First-principles data

[DFT-HSE06] OZn, Si_O center (remark: the host's gap may be too narrow): (4+/2+) transition level below the conduction band = 0.66 eV
[optB86b-vdW] monolayer GaSe on a polar monolayer of α-In2Se3-type Al2Se3, 1×1 on 1×1 cells, the polar layer strained to fit, as the polar layer's dipole switches from away from GaSe to toward it (remark: not checked against measurements; sensitive to the choice of valence shells): ΔE = 0.59 meV/Å²
[ωB97M-V//ωB97X-D3(BJ)] gas-phase dissociation SbH2(NEt2)⁺ → SbH(NEt2)⁺ + H (remark: not checked against measurements; the ion is at best metastable): D(0 K) = 1.85 eV
[TASK on r²SCAN geometries] bulk GaN (P63mc) in which calcium occupies 6.25% of the gallium positions (impurity density 2.7×10²¹ cm⁻³), periodically repeated neutral dopants, lattice constants fixed at the undoped r2SCAN values, no SOC (remark: not checked against measurements): ΔEC on doping (host-core aligned) = 0.129 eV, Bloch spectral weight of the CB edge = 94 %, Ca contribution to the conduction band minimum = 0.3 %, CB edge exchange splitting (minority spin minus majority spin) = 0.024 eV